Calculated properties

With ωB97M-V//ωB97X-D3(BJ), we obtain for the gas-phase silylation Ni(tmeda)Cl2 + Si2H6 → Ni(tmeda)(SiH3)Cl + SiH3Cl (tmeda: tetramethylethylenediamine) (remark: not checked against measurements) an activation enthalpy at 298 K (from separated reactants, singlet path) of 100.7 kJ/mol. With DFT-HSE06, we obtain for Mg replacing As in α-As2Se3 (4e position, CN = 3 (Se), average neighbour distance 2.42 Å) (remark: not checked against measurements) a lowest stable charge of -1 e. Calculations on the reaction Rh(cod)* → Rh(cyclo[CH2CH2CHCHCH2CHCHCH])* + H* on Rh(211) (cod: 1,5-cyclooctadiene) with harmonic transition-state theory on r²SCAN+rVV10//rev-vdW-DF2 (remark: the same calculation in rev-vdW-DF2 missed its lab check on barriers; the slab's lower magnetic state isn't used) yield a log10 of the forward rate constant in s⁻¹ (200 °C) of 8.5, a log10 of the forward rate constant in s⁻¹ (300 °C) of 9.1, a log10 of the forward rate constant in s⁻¹ (400 °C) of 9.6 and a log10 of the backward rate constant in s⁻¹ (300 °C, per site at unit coverages) of 5.5. With LAK on r²SCAN geometries, we obtain for an In atom (bonded to 6 O; 3.75 Å from the defect) at an O vacancy holding two H (charge +2; as one H on metal and a hydroxyl; the missing O was bonded to 1 In and 3 Zn; nearest metals Zn at 2.0 Å, Zn at 2.0 Å, In at 2.1 Å, Zn at 2.4 Å and Zn at 3.6 Å) in a-In–Ga–Zn–O with cation ratio In:Ga:Zn = 1:1:2 (remark: such values missed their lab check, which had only other elements; a learned potential made the glass) a quadrupole coupling C_Q of ¹¹⁵In of -273 MHz. Calculations on cleavage of the SiBrI2–Br bond in gas-phase SiBr2I2 with ωB97M-V//ωB97X-D3(BJ) (remark: not checked against measurements) yield a bond dissociation energy at 0 K of 3.63 eV. Calculations on interstitial Ta in zinc-blende InP (F-43m) with DFT-HSE06 (remark: a lower state may be missing; this method missed its lab check) yield a lowest stable charge of 0.00 e. Calculations on gaseous TaCl3Br (name: bromotrichlorotantalum) with binary-encounter-Bethe (BEB) theory on Hartree-Fock orbitals with an ωB97M-V threshold (remark: not checked against measurements; Hartree-Fock's electronic state may differ from DFT's) yield a total electron-impact ionization cross section at 50 eV of 15.7 Å², a total electron-impact ionization cross section at 70 eV of 16.5 Å², a total electron-impact ionization cross section at 100 eV of 15.8 Å², a total electron-impact ionization cross section at 200 eV of 12.3 Å², a total electron-impact ionization cross section at 500 eV of 7.08 Å² and a total electron-impact ionization cross section at 1000 eV of 4.25 Å². With DFT-PBEsol, we obtain for wurtzite AlN with Sc on 8.33% of the cation sites ((0001) film at +3% biaxial strain, one quasi-random Al44Sc4N48 cell, uniform polarization reversal through the layered hexagonal structure) (remark: the same calculation in r2SCAN+rVV10 missed its lab check; real films switch at far lower fields) an intrinsic coercive field from the path's steepest slope (forward) of 16.9 MV/cm and an intrinsic coercive field from the path's steepest slope (backward) of 16.9 MV/cm. Calculations on gaseous [Cd(OMe)2]2 with PBE0-D3(BJ) yield a dipole moment of 0.01 D, a HOMO energy of -6.85 eV, a calculated HOMO-LUMO gap of 5.15 eV, a zero-point energy of 432.3 kJ/mol, a standard entropy at 298 K of 594 J/(mol K) and a harmonic wavenumber of the strongest infrared band of 1110 cm-1. With optB86b-vdW on r²SCAN geometries, we obtain for interstitial Zn in TaC (Fm-3m) (remark: not checked against measurements) a solution energy (against bulk Zn) of 8.14 eV. With DFT (LDA), we obtain for magnesium-doped tetragonal Hf0.5Zr0.5O2 (space group P42/nmc) with Mg on 6.25% of its cation sites and compensating vacancies on 3.12% of its O sites (coherent with the (001) plane of the polar phase at 0% biaxial strain, in its own most stable orientation, one SQS supercell (Hf15Zr15Mg2O62)) (remark: not checked against measurements; the tetragonal cell is distorted, and is tetragonal only on average) a shortest edge of the pseudocubic cell of 5.002 Å, a middle edge of the pseudocubic cell of 5.011 Å and a longest edge of the pseudocubic cell of 5.167 Å. Calculations on gaseous Ti(NEtMe) (name: (ethylmethylamido)titanium) with binary-encounter-Bethe (BEB) theory on Hartree-Fock orbitals with an ωB97M-V threshold (remark: not checked against measurements; Hartree-Fock's electronic state may differ from DFT's; a ground state's spin is unsure) yield an electron-impact ionization rate coefficient (Maxwellian electrons, kT = 2 eV) of 2.3e-15 m³/s, an electron-impact ionization rate coefficient (Maxwellian electrons, kT = 3 eV) of 9.4e-15 m³/s, an electron-impact ionization rate coefficient (Maxwellian electrons, kT = 5 eV) of 3.6e-14 m³/s and an electron-impact ionization rate coefficient (Maxwellian electrons, kT = 10 eV) of 1.3e-13 m³/s. With rev-vdW-DF2//r²SCAN+rVV10, we obtain for the reaction Bi (adatom) + P (top layer) → Bi (top layer) + P (adatom) (an adatom's exchange into the top layer) on clean GaP(110) (1.25 nm² cell) (remark: not checked against measurements; a lower path may exist) an activation barrier of 1.76 eV and a reverse barrier of 0.68 eV. Calculations on a Zn atom (bonded to 3 O; to 4 O without the defect; 1.78 Å from the defect) at an O vacancy (charge 0; the missing O was bonded to 1 In and 3 Zn; nearest metals Zn at 1.8 Å, Zn at 1.8 Å, Zn at 1.8 Å, In at 2.2 Å and Zn at 3.1 Å) in amorphous In-Zn oxide (In:Zn = 1:3) with HSE06 on r²SCAN geometries (remark: such values missed their lab check; a learned potential made the glass; includes a lasting rearrangement of the glass) yield a quadrupole coupling C_Q of ⁶⁷Zn of 15.7 MHz. Calculations on the transition state of the gas-phase oxidative addition Ru(dmbd)(CO)2 + CH3OH → RuH(CH3O)(dmbd)(CO)2 (singlet path; dmbd: 2,3-dimethylbutadiene) with ωB97X-D3(BJ) yield a magnitude of the imaginary frequency of 1075 cm-1 and a total Hirshfeld charge on the first reactant's atoms of 0.24 e. With DFT-r2SCAN, we obtain for La on Hf's site in a stack of orthorhombic Hf0.5Zr0.5O2 between TiN(111) electrodes with 5.6 more O per nm² (2.8 Å from the electrode's outer plane at interface 1, at a site bonded to 7 O, 6.3×10¹³ per cm²) (remark: one site in one model; not checked against measurements) a formation energy at the electrode's Fermi level (against double hcp La and hcp Hf) of -0.64 eV. With r²SCAN+rVV10, we obtain for the reaction [C2H3O2]* + MoO2Br2 → Br* + [C2H3O2]MoO2Br* at a full inhibitor layer of acetic acid (bound by AcOH + OH* → C2H3O2* + H2O; 5.4 per nm²) on amorphous Al2O3 film surface with an areal OH density of 7.2/nm² (lateral cell area: 1.11 nm²) (remark: not checked against measurements; a chelated product may be lower; includes a rearrangement of the surface; one patch of a glass that a learned potential made; other bonds change too; the reference layer relaxed to a lower form; the slab has a lower form) a reaction energy (from the separated reactants to the adsorbed products) of 0.19 eV. Calculations on an In atom (neighbours O at 2.05, 2.14, 2.19, 2.20 and 2.54 Å; H at 1.86 Å; nearest metal In at 3.13 Å; 1.86 Å from the defect) at interstitial H (charge -1; as H on metal; nearest metals In at 1.9 Å, In at 1.9 Å, In at 2.7 Å, In at 2.7 Å and In at 3.4 Å) in amorphous In2O3 with HSE06 ΔSCF on r²SCAN geometries (remark: not checked against measurements; a learned potential made the glass; usually not the lowest form at this charge; includes a lasting rearrangement of the glass; without the cell's charged background, about 0.2 eV higher per unit of positive charge) yield a core-level In 3d binding-energy shift (relative to its element's mean in the defect-free film) of -0.45 eV. Calculations on gaseous BFI⁺ (singlet, cation of: fluoroiodoboron) with ωB97X-D3(BJ) yield a harmonic wavenumber (mode 1 of 4 in ascending order) of 346 cm-1, a harmonic wavenumber (mode 2 of 4 in ascending order) of 354 cm-1, a harmonic wavenumber (mode 3 of 4 in ascending order) of 497 cm-1 and a harmonic wavenumber (mode 4 of 4 in ascending order) of 1710 cm-1. With r²SCAN+rVV10, we obtain for a wurtzite GaN (11-20) slab model (space group P63mc, 16 cation layers, no substrate) (clean surface) (remark: not checked against measurements) a spacing between cation layers 7 and 8 (counted from the surface, mean of both faces) of 1.590 Å and a spacing between cation layers 8 and 9 (counted from the surface, mean of both faces) of 1.591 Å. With DFT-HSE06, we obtain for Sb replacing Zr in baddeleyite (ZrO2) (charge 0, spin 1/2, about C1 symmetry, nucleus: O with 1 Sb at 2.01 Å and 2 Zr at 2.07 to 2.17 Å, 2.01 Å from the atom with the most spin) (remark: this charge is never the stable one) an isotropic ¹⁷O hyperfine coupling a of -46.2 MHz, an axial ¹⁷O hyperfine coupling b (A∥ = a + 2b) of -12.5 MHz, a quadrupole coupling eQVzz/h of ¹⁷O of -3.94 MHz, a field-gradient asymmetry η of 0.35, a net spin on the atom (in its Voronoi cell) of 0.073 electrons and a net s spin on the atom (in its PAW sphere) of 0.006 electrons. With r²SCAN+rVV10, we obtain for H2S adsorbed on Co(0001), with a full layer of H in fcc hollows (coverage 1.19 per nm², intact) a shortest nonbonded distance from adsorbate S to surface H of 2.87 Å and a largest change in S-H bond length on adsorption of 0.003 Å. With transition-state theory on r²SCAN+rVV10, we obtain for a single Ti adatom on the Ir(111) surface (remark: this method missed its lab check on barriers) a rate per path of hopping in the easiest direction (25 °C) of 190000 s⁻¹, a rate per path of hopping in the easiest direction (100 °C) of 5.6e+06 s⁻¹, a rate per path of hopping in the easiest direction (250 °C) of 2.6e+08 s⁻¹ and a rate per path of hopping in the easiest direction (400 °C) of 2.2e+09 s⁻¹. Calculations on Na in an interstitial position in rhombohedral Pb2ZrTiO6 (R3m) with r²SCAN with HSE06 band edges + a polaron self-interaction correction (remark: a lower state may be missing; such peaks were too low in GaN) yield an emission peak if radiative (hole capture at charge 0) of 2.56 eV.